Computed values

According to HSE06, Sc at the Sn position (ScSn) in ilmenite CdSnO3 in R-3, no. 148 (1 in 8) has a calculated largest spacing between adjacent energy levels near the Fermi level of 2.563 eV, a calculated E_LUMO − E_HOMO of 0.000 eV, a total spin magnetic moment of the cell of 1 μ_B and a largest local magnetic moment (spin contribution) of 0.180 μ_B. Experimentally, undoped CdSnO3 (ilmenite, R-3) has a band gap of 3.07 eV.
At the LAK level, the (010) surface plane of orthorhombic Ca2PF in Pmmn, no. 59 (4.2 Å film) (remark: doubtful: it includes the strain energy of another functional's geometry) shows an E_surf of 0.7 J/m^2.
At the HSE06 level, the (010) surface of Zr3C2O in C2/m (4.9 Å film) shows a WF of 2.8 eV.
According to HSE06, triclinic Mg4B15Ge in P1, no. 1 (far pair) has a calculated E_LUMO − E_HOMO of 0.000 eV.
According to LDA, trigonal Ca6SbP5 in P31m, no. 157 has a mean atomic volume of 24 Å³ per atom.
At the HISS level, trigonal CsYMnBr6 (cesium yttrium manganese bromide) in P312, no. 149 shows an average electron effective mass of 0.60 m₀.
At the mBEEF level, the (010) surface of BaAg5Zn2 in Immm (11.4 Å film) (remark: doubtful: it includes the strain energy of another functional's geometry) shows an E_surf of 0.7 J/m^2.
At the HSE06 level, In substituting for Mo (site 3 of 3) in Mo7CrN8 in P3m1 (1 in 14) shows a near-Fermi-level density of states (DOS, window half-width ≈ 0.4 eV) of 0.190 states/eV per atom, a spin polarization near E_F of -27.91 %, a total spin magnetic moment of the cell of 3.668 μ_B and a largest local magnetic moment (spin contribution) of 2.438 μ_B.